DFT results

- Ni(CO)2(ads) → Ni(CO)(ads) + CO(ads) on mixed-terminated (Ni/Si) NiSi(111): RPBE//rev-vdW-DF2 (remark: this method puts whole depositions too far uphill) reaction energy (each species adsorbed separately) -0.40 eV
- amorphous InGaZnO4 generated with a cooling rate of 3 K/ps, O atom (neighbours Zn at 1.91 Å (which has 4 O), Ga at 1.92 Å (5 O), In at 2.13 Å (6 O)), undefected host, quenched structure no. 2, broadening width 1 eV, energies corrected to reproduce the experimental peak in ZnO: r²SCAN with a full core hole (remark: such values missed their lab check; a learned potential made the glass) onset of the O K-edge absorption (where the cross-section reaches 0.25 Mb) 532.03 eV, centroid of the O K-edge absorption (over 528 to 548 eV) 538.39 eV, peak energy of the O K-edge absorption (1st of 3 peaks) 534.1 eV, peak energy of the O K-edge absorption (2nd of 3 peaks) 537.4 eV, peak energy of the O K-edge absorption (3rd of 3 peaks) 540.7 eV
- O_i at the Σ3 (111)[1-10] STGB in CsCl-type RuAl, most energetically favourable interstice, solute density of one atom per 0.62 nm²: r2SCAN meta-GGA (remark: not checked against measurements) segregation energy from an interstitial site in bulk RuAl (negative if bound) -0.62 eV
- Hf0.5Zr0.5O2 (polar orthorhombic Pca2₁) doped with Ba on 3.12% of the cation sublattice and charge-balanced by vacancies on 1.56% of O sites, ε_biax = -3%, (001) film, one Zr16Hf15BaO63 SQS, monodomain, axes: 1 long, 3 along P (P = 0 in fluorite): r²SCAN+rVV10 (remark: not checked against measurements) elastic constant C44 95 GPa, elastic constant C55 102 GPa, elastic constant C66 145 GPa
- SrPdTl2 (space group Cmcm, No. 63), geometry optimized at the r²SCAN level, axis convention a < c < b: HSE06 hybrid DFT ballistic conductance per area (across the (001) plane) 0.453 ×10¹⁵ S/m², ballistic conductance per area (across the (100) plane) 0.524 ×10¹⁵ S/m², ballistic conductance per area (across the (010) plane) 0.401 ×10¹⁵ S/m², ballistic conductance per area (across the (110) plane) 0.513 ×10¹⁵ S/m², ballistic conductance per area (across the (101) plane) 0.508 ×10¹⁵ S/m², ballistic conductance per area (across the (011) plane) 0.457 ×10¹⁵ S/m²
- F interstitial in amorphous In-Ga-Zn-O (In:Ga:Zn = 1:4:1), averaged over sites, Fermi level at E_C, chemical potential from ½F2: r2SCAN meta-GGA (remark: a learned potential made the glass; not checked against measurements) formation energy (charge -1) -3.41 eV
- electron-impact ion-pair formation from gas-phase FeF(CO)4 giving Fe(CO)4⁺ and F⁻: r²SCAN-D4//ωB97X-D3(BJ) (remark: not checked against measurements; a ground state's spin is unsure) thermochemical threshold energy at 0 K 8.21 eV
- low quartz (silica), magnesium-tin pair (Mg_Si–Sn_Si), net spin moment: 1 μB for charge +1, 0 μB for charge 0: DD-r²SCAN (remark: it has rearranged away from the named sites; the same atoms are lower as another defect; such values missed their lab check) relaxation energy (charge +1, from the geometry of charge 0) 2.04 eV, Huang Rhys factor (charge +1, from the geometry of charge 0) 63, effective phonon energy (charge +1, along the +1/0 configuration coordinate) 29 meV, relaxation energy (charge 0, from the geometry of charge +1) 2.09 eV, Huang Rhys factor (charge 0, from the geometry of charge +1) 51, effective phonon energy (charge 0, along the +1/0 configuration coordinate) 36 meV
- indium zinc oxide (amorphous, 1 In per 5 Zn), Zn atom (bonded to 4 O; 2.45 Å from the defect) at interstitial H (charge +1; as a hydroxyl; nearest metals Zn at 2.4 Å, Zn at 2.4 Å, Zn at 2.4 Å, Zn at 2.5 Å and Zn at 2.5 Å): r2SCAN meta-GGA (remark: not checked against measurements; a learned potential made the glass; without the cell's charged background, about 0.2 eV higher per unit of positive charge; with the core hole its sign may differ) initial-state Zn 1s binding-energy shift (relative to its element's mean in the defect-free film) 0.36 eV, initial-state Zn 1s binding-energy shift (relative to the same atom without the defect) 0.04 eV
- gaseous ZrHCl, name: chlorohydridozirconium: CCSD(T)//ωB97X-D3(BJ) (remark: not checked against measurements; spin-contaminated) vertical electron affinity 1.07 eV
- (111) face of copper with one indium atom incorporated substitutionally in its first atomic layer: r²SCAN+rVV10 on rescaled rev-vdW-DF2 geometries (remark: the same calculation in rev-vdW-DF2 missed its lab check on pure metals) substitution energy (In taken from gaseous InH3 minus 3/2 H2, Cu returned to solid Cu) -2.89 eV, segregation energy (from the like site 4.1 Å deep, negative if this site is favored) -1.29 eV
- surface reaction O2(ads) → 2 O(ads) on O-precovered tetragonal MoSi2(112) (Si termination, 12.1 O/nm²), A = 1.24 nm²: rev-vdW-DF2 (remark: not checked against measurements; the surface itself rearranges; it may split as it lands; the layer rearranges into a higher form than its reference, and a lower one may exist; the layer has a lower arrangement that the search missed; may include a further rebuilding of the surface) reaction energy (each species adsorbed separately) -3.27 eV
- ZrO2 in the polar orthorhombic Pca2_1 structure doped with Sn at 6.25% of cation sites and containing uncompensated O vacancies at 3.12% of O sites, stress-free, Zr30Sn2O62 SQS supercell, one configuration: HSE06 hybrid DFT (remark: not checked against measurements) Hill bulk modulus 182 GPa, Hill shear modulus 96 GPa
- Si0.5Ge0.5(001)-(2×1) with H background coverage around the reaction site, fully strained to Si (−2.0%), reaction Ge2H6(g) → GeH3* + GeH3* (dissociative adsorption) at the two atoms of one dimer (bare Ge and bare Ge), surface supercell of 2.36 nm²: transition-state theory on rev-vdW-DF2//r²SCAN+rVV10 (remark: r2SCAN+rVV10 missed its lab check on barriers; one random arrangement of the alloy) log10 of the rate constant of crossing the barrier in s⁻¹ (from the adsorbed state, 800 °C) 7.9, log10 of the rate constant of crossing the barrier in s⁻¹ (from the adsorbed state, 1000 °C) 8.6
- aqueous cleavage of the Al-O bond of Al(OH)2(H2O)-OSi(OH)3 (a cluster model of a silicate of Al) by acetic acid, 3 added explicit waters, c(etchant) = 1 mol/L, via initial addition of the new group to the metal: ωB97M-V/SMD//B3LYP-D4 (remark: this method missed its lab check; includes the metal's uptake of water; the metal may hold too few waters; forms with a further bridge, which can be much lower, were left out) electronic energy of the product complex relative to the separated reactants -65.6 kJ/mol
- 4H-silicon carbide (space group P63mc, No. 186), zirconium-on-silicon substitution (Zr_Si), 4H polytype, Si(k) site, charge state 0, orientation-averaged: HSE06 (partly with r²SCAN force constants) + T-matrix and Boltzmann transport (remark: the same calculation in r2SCAN missed its lab check; from a small supercell, whose images affect the defect strongly) lattice thermal conductivity at 300 K (1e17 defects/cm³) 465 W/(m K), lattice thermal conductivity at 300 K (1e18 defects/cm³) 427 W/(m K), lattice thermal conductivity at 300 K (1e19 defects/cm³) 326 W/(m K), lattice thermal conductivity at 300 K (1e20 defects/cm³) 173 W/(m K)
- wurtzite AlN (space group P63mc), interstitial O, charge 0: r2SCAN meta-GGA Bader charge of N (one atom 1.5 Å from the defect's centre) -1.41 e, Bader charge of Al (one atom 1.7 Å from the defect's centre) 2.42 e, Bader charge of Al (one atom 1.8 Å from the defect's centre) 2.43 e, Bader charge of N (one atom 2.4 Å from the defect's centre) -2.36 e, Bader charge of Al (mean over 2 atoms 2.7 Å from the defect's centre) 2.40 e, Bader charge of N (mean over 2 atoms 2.7 Å from the defect's centre) -2.38 e
- amorphous-phase HfO2, θ(F) = 6.7 nm⁻², reaction HfH3* + F* → Hf vacancy + HfH3F(g) at a top Hf atom (originally bonded to 5 F and 1 O), cell area 1.19 nm²: rev-vdW-DF2//r²SCAN+rVV10 (remark: not checked against measurements; one patch of a glass that a learned potential made; the surface is metastable, as it has a lower form) desorption energy of the etch product 4.26 eV
- bixbyite In2O3 (space group Ia-3), interstitial W: DD-RSH-CAM (remark: this charge state isn't settled) distance from the W atom to its nearest neighbour, O (charge +6) 1.84 Å, distance from the W atom to its nearest neighbour, O (charge +5) 1.89 Å, distance from the W atom to its nearest neighbour, O (charge +4) 1.82 Å, distance from the W atom to its nearest neighbour, O (charge +3) 1.95 Å
- amorphous In-Ga-Zn-O (In:Ga:Zn = 3:1:1), O atom (bonded to 2 In and 2 Zn; 3.94 Å from the defect) at interstitial H (charge -1; as H on metal; nearest metals Zn at 1.7 Å, In at 1.9 Å, Zn at 2.5 Å, Ga at 3.0 Å and In at 3.1 Å): r2SCAN meta-GGA (remark: such values missed their lab check; a learned potential made the glass; usually not the lowest form at this charge) quadrupole coupling C_Q of ¹⁷O -2.29 MHz, field-gradient asymmetry η 0.53
- gaseous BF3(py), name: trifluoro(pyridine)boron: ωB97X-D3(BJ) Hirshfeld charge on the B atom 0.23 e, Hirshfeld charge on each F atom -0.21 e, Hirshfeld charge on the pyridine ligand 0.43 e
- a-Al2O3 slab with 7.2 surface OH per nm², reaction O-H* + MoO2Cl2 → O-MoO2Cl* + HCl at a full inhibitor layer of (dimethylamino)trimethylsilane (bound by SiMe3(NMe2) + H* → SiC3H9* + C2H7N; 2.7 per nm²), surface cell area 1.11 nm², p = 10 Pa: transition-state theory on ωB97M-V//r²SCAN+rVV10 (remark: not checked against measurements; one patch of a glass that a learned potential made; the slab has a lower form; with estimated vibrations) log10 of the net rate per site in s⁻¹, ignoring competing reactions (250 °C) -2.5, log10 of the net rate per site in s⁻¹, ignoring competing reactions (400 °C) -2.1, log10 of the net rate per site in s⁻¹, ignoring competing reactions (550 °C) -1.9
- the first transition state in the aqueous cleavage of the Si-O bond of Si(OH)F2-OSiH3 (a cluster model of SiO2) by water (helped by HF), 3 further explicit waters, etchant at 1 mol/L, associative path; at this point: Si-O forms: ωB97M-V/SMD//B3LYP-D4 Si-O Wiberg bond order (bond to the leaving group) 0.73, intrinsic atomic orbital charge on the central Si 2.00 e, intrinsic atomic orbital charge on the leaving O -1.02 e, Si-O Wiberg bond order (forming bond) 0.21
- Ni-site Al in amorphous Ni50Ta50, arithmetic mean over sites: RPBE on r²SCAN geometries (remark: not checked against measurements; a learned potential made the glass; only 2 sites gave a value; sites were chosen for an easy hop of the host's atom) binding energy to a neighbouring Ni vacancy (positive if they attract) -0.12 eV, barrier to hop into a neighbouring Ni vacancy 1.48 eV